Computed values

gaseous WF5(OEt), name: ethoxopentafluorotungsten
functional: ωB97X-D3(BJ)
largest F-W-O angle: 173 degrees